First-principles data

M-phase (P21/c) Hf₀.₅Zr₀.₅O₂ (001) film with 6 layers of metal ions and vacuum on both sides, Hf and Zr in alternate planes, 2×1 cell, bare, doped with 1 Y for Hf and 1 interstitial H per 53 Å² cell, dopants in the second cation layer at the face with the lower vacuum level before doping by r2SCAN on r2SCAN+rVV10 geometries (remark: the same calculation in r2SCAN+rVV10 missed its lab check; includes a move of the H to the surface) -> ΔE_seg of Y from the middle of the slab (favorable if < 0) -0.992 eV per Y